Computed values

Task: estimate the r2SCAN+rVV10 result for the reaction B-O-H* + SiH3(NiPr2) → B-O-SiH3* + HNiPr2 (next cycle's ligand exchange; following O-H* + BCl3 → O-BCl2* + HCl and then O-BCl2* + H2O → O-BCl(OH)* + HCl and then O-BCl(OH)* + H2O → O-B(OH)2* + HCl; the grafted B is bonded to one O of the surface) on (101) face of α-cristobalite (SiO2) bearing 4.9 single silanols (≡Si–OH) per square nanometre (1.63 nm² cell) (remark: not checked against measurements).
Answer: E(pre-reaction complex) − E(surface) − E(gas-phase reactant) -0.78 eV, reaction energy after byproduct desorption, relative to the separated reactants -0.55 eV, reaction energy ΔE from non-interacting reactants to adsorbed products, desorption not included -0.95 eV and energy of desorption of the volatile reaction product 0.40 eV

Q: What does HSE06-D3(BJ)//r2SCAN+rVV10 with a ωB97M-V cluster correction give for the etch step (*Ge)2(*GeBr)GeBr + HF(g) → (*Ge)2(*GeBr)GeF + HBr(g) (HF replacing Br) on Ge(100)(2×1) with two Br atoms per dimer (one on each Ge) (1.28 nm² cell) (remark: not checked against measurements)?
A: The E_ads = E(surface + reactant) − E(surface) − E(reactant) is -0.21 eV, the reaction energy ΔEr (free reactants → free products) is 0.61 eV, the adsorbed product complex energy with respect to the isolated reactants is 0.37 eV and the E_des of the gaseous product is 0.24 eV.

Task: estimate the HSE06-D3(BJ)//r2SCAN+rVV10 result for the etch step (*N)2(*NH)SiF + HBr(g) → (*N)2SiBrF···*NH2 (HBr adding across the Si-N back bond (to *NH)) on β-Si3N4(0001) with 6.0 NH2 and 6.0 NH per nm² (1.50 nm² cell) (remark: not checked against measurements; a proton is already shared or passed in the adsorbed state).
Answer: E_ads of the reactant prior to reaction (more negative = stronger binding) -1.32 eV

Q: What does rev-vdW-DF2//r2SCAN+rVV10 give for the etch step H(g) → H (on the site's neighbour Si), with none of the surface's bonds parted (the first reaction of H• near the Ge-Si back bond of (*Si)GeH2(OH)) on (111) surface of silicon with every outermost atom terminated by a single hydrogen atom (1.15 nm² cell) (remark: not checked against measurements)?
A: The E_ads = E(surface + reactant) − E(surface) − E(reactant) is -0.10 eV and the reaction energy from separated reactants to product is -0.82 eV.